CoCl2·2H2O in C2/m by r2SCAN+U+rVV10 → electron effective mass along c 41 m0
KCuPd2F8 in P-1 by r2SCAN → effective mass of electrons at an angle of 4° to [1−10] 5.0 m0, effective mass of electrons at an angle of 6° to the normal of the ab plane 12 m0, effective mass of electrons at an angle of 6° to [110] 25 m0
CuRhS2 in P21/m by r2SCAN → effective mass of electrons at an angle of 6° to the normal of the ab plane 0.32 m0, electron m* (∥ b) 0.37 m0, m_e* at 6° from a 0.45 m0
LaAgO2 in P63/mmc by r2SCAN → conduction-band effective mass parallel to the ab plane 0.99 m0, electron effective mass along c 0.63 m0
NaFeP2O8 in P-1 by r2SCAN+U → electron effective mass along [100] 9.6 m0
CsMn2O4 in Pmmn by r2SCAN+U → electron effective mass along c 0.73 m0, electron effective mass along [100] 1.7 m0, electron m* (∥ b) 2.4 m0
Cd2SiAs4 in Pnma by r2SCAN → electron m* (∥ b) 0.20 m0, electron effective mass along c 0.43 m0, electron effective mass along [100] 0.57 m0
Al3CrO6 in Pc by r2SCAN+U → electron effective mass along c 1.4 m0
RbInF4·2H2O in C2/c by r2SCAN → electron effective mass perpendicular to the ab plane 0.55 m0, electron effective mass along [100] 0.56 m0, electron m* (∥ b) 0.61 m0
Sr2LuBiO6 in P21/c by r2SCAN → electron m* (∥ b) 0.50 m0, effective mass of electrons at an angle of 3° to the normal of the ab plane 0.57 m0, m_e* at 3° from a 0.59 m0
DyErAg2O4 in P-3m1 by r2SCAN → conduction-band effective mass parallel to the ab plane 0.87 m0, electron effective mass along c 0.37 m0
GdNHBr in P63mc by r2SCAN+rVV10 → conduction-band effective mass parallel to the ab plane 22 m0
La4O4Se3 in Amm2 by r2SCAN → electron effective mass along [100] 0.11 m0, electron m* (∥ b) 2.2 m0, electron effective mass along c 3.1 m0
Cs4AuHCl2 in P2/m by r2SCAN+rVV10 → effective mass of electrons at an angle of 9° to [10−1] 0.73 m0, effective electron mass m*_e (⊥ to that direction) 0.50 m0
Cs7Ca4(N3)15 in P-1 by r2SCAN → electron effective mass at 7° from the normal to the ac plane 3.3 m0, m_e* at 18° from a 5.4 m0, effective mass of electrons at an angle of 11° to [101] 11 m0
La3YSc4O12 in Pm by r2SCAN → effective mass of electrons at an angle of 16° to [101] 1.2 m0, electron m* (∥ b) 1.3 m0, effective mass of electrons at an angle of 18° to [10−1] 4.2 m0